HSE06 run on KY2CuS4 [Cmcm] finished: calculated bandgap energy = 1.90 eV
r2SCAN+U run on Ba2NiTeO6 [R-3m] finished: calculated bandgap energy = 3.32 eV
HSE06, on the structure from r2SCAN+rVV10, of the electrons alone, at long wavelengths run on SrLaTcN4 [P21] finished: index of refraction calculated with HSE06 = 2.263, HSE06-calculated refractive-index anisotropy Δn = 0.225
r2SCAN+U run on CoOsF6 [R-3] finished: D_calc = 5.94 g/cm3